Computed values

According to r2SCAN+rVV10, a-Ge<sub>0.23</sub>As<sub>0.07</sub>Se<sub>0.39</sub>S<sub>0.31</sub> (remark: a learned potential made the glass) has an electronic dielectric constant of 5.55 and a static dielectric constant of 7.44. At the r2SCAN+rVV10 level, amorphous Si61La39 oxide (remark: a learned potential made the glass) shows an electronic dielectric constant of 3.05 and a static dielectric constant of 12.0. According to r2SCAN+rVV10, a-Si-N-H (47 at.% N and 5 at.% H, balance Si, ρ = 2.860 g/cm³) (remark: a learned potential made the glass) has an electronic dielectric constant of 5.92 and a static dielectric constant of 10.2. At the r2SCAN+rVV10 level, a-Ge<sub>0.08</sub>As<sub>0.39</sub>Te<sub>0.53</sub> (remark: a learned potential made the glass) shows an electronic dielectric constant of 17.9 and a static dielectric constant of 35.6. At the r2SCAN+rVV10 level, a-La<sub>0.5</sub>Nb<sub>0.24</sub>Zr<sub>0.21</sub>Hf<sub>0.05</sub>O<sub>1.87</sub> (remark: a learned potential made the glass) shows an electronic dielectric constant of 4.42 and a static dielectric constant of 25.4. According to r2SCAN+rVV10, a-Ti<sub>0.5</sub>Bi<sub>0.45</sub>Ge<sub>0.05</sub>O<sub>1.775</sub> (remark: a learned potential made the glass) has an electronic dielectric constant of 5.35 and a static dielectric constant of 33.8. At the r2SCAN+rVV10 level, a-Si<sub>0.44</sub>Ca<sub>0.4</sub>Al<sub>0.16</sub>O<sub>1.52</sub> (remark: a learned potential made the glass) shows an electronic dielectric constant of 2.61 and a static dielectric constant of 8.24. According to r2SCAN+rVV10, amorphous Si57Hf29Pb14 oxide (remark: a learned potential made the glass) has an electronic dielectric constant of 3.03 and a static dielectric constant of 9.21. According to r2SCAN+rVV10, a-Si<sub>0.33</sub>Te<sub>0.49</sub>Se<sub>0.18</sub> (remark: a learned potential made the glass) has an electronic dielectric constant of 7.31 and a static dielectric constant of 10.9. At the r2SCAN+rVV10 level, amorphous Si67La20Zr13 oxynitride with 35% N (remark: a learned potential made the glass) shows an electronic dielectric constant of 3.63 and a static dielectric constant of 12.8. At the r2SCAN+rVV10 level, a-HfLaO<sub>x</sub>N<sub>y</sub> (Hf:La = 67:33, O:N = 64:36) (remark: a learned potential made the glass) shows an electronic dielectric constant of 5.42 and a static dielectric constant of 25.7. According to r2SCAN+rVV10, a-Zn<sub>0.52</sub>Al<sub>0.25</sub>Ge<sub>0.15</sub>In<sub>0.08</sub>O<sub>1.315</sub> (remark: a learned potential made the glass) has an electronic dielectric constant of 3.46 and a static dielectric constant of 11.4. At the r2SCAN+rVV10 level, a-Si<sub>0.09</sub>Se<sub>0.91</sub> (remark: a learned potential made the glass) shows an electronic dielectric constant of 6.80 and a static dielectric constant of 8.29. At the r2SCAN+rVV10 level, a-HfZrO<sub>x</sub>N<sub>y</sub> (Hf:Zr = 91:9, O:N = 54:46) (remark: a learned potential made the glass) shows an electronic dielectric constant of 5.97 and a static dielectric constant of 25.8. According to r2SCAN+rVV10, a-HfAlSiLaO<sub>x</sub>N<sub>y</sub> (Hf:Al:Si:La = 34:31:29:6, O:N = 87:13) (remark: a learned potential made the glass) has an electronic dielectric constant of 3.48 and a static dielectric constant of 12.2. According to r2SCAN+rVV10, a-Ti<sub>0.58</sub>Nb<sub>0.23</sub>Bi<sub>0.14</sub>Si<sub>0.05</sub>O<sub>2.045</sub> (remark: a learned potential made the glass) has an electronic dielectric constant of 5.25 and a static dielectric constant of 33.4. At the r2SCAN+rVV10 level, a-Hf<sub>0.56</sub>Al<sub>0.35</sub>Si<sub>0.09</sub>O<sub>1.825</sub> (remark: a learned potential made the glass) shows an electronic dielectric constant of 3.66 and a static dielectric constant of 14.3. According to r2SCAN+rVV10, a-Sn<sub>0.72</sub>Al<sub>0.28</sub>O<sub>1.86</sub> (remark: a learned potential made the glass) has an electronic dielectric constant of 3.98 and a static dielectric constant of 13.5. According to r2SCAN+rVV10, amorphous As39Ge26S35 (remark: a learned potential made the glass) has an electronic dielectric constant of 9.11 and a static dielectric constant of 12.5. According to r2SCAN+rVV10, a-SiLaZrO<sub>x</sub>N<sub>y</sub> (Si:La:Zr = 51:30:19, O:N = 65:35) (remark: a learned potential made the glass) has an electronic dielectric constant of 4.10 and a static dielectric constant of 16.7. According to r2SCAN+rVV10, amorphous Ta69Al26Ga5 oxide (remark: a learned potential made the glass) has an electronic dielectric constant of 3.91 and a static dielectric constant of 15.8. At the r2SCAN+rVV10 level, a-Zr<sub>0.41</sub>Ti<sub>0.25</sub>La<sub>0.23</sub>Sr<sub>0.11</sub>O<sub>1.775</sub> (remark: a learned potential made the glass) shows an electronic dielectric constant of 4.40 and a static dielectric constant of 22.0. According to r2SCAN+rVV10, a-B<sub>0.66</sub>Al<sub>0.24</sub>Ba<sub>0.1</sub>O<sub>1.45</sub> (remark: a learned potential made the glass) has an electronic dielectric constant of 2.42 and a static dielectric constant of 6.18. At the r2SCAN+rVV10 level, a-As<sub>0.05</sub>Se<sub>0.1</sub>S<sub>0.85</sub> (remark: a learned potential made the glass) shows an electronic dielectric constant of 4.83 and a static dielectric constant of 5.35.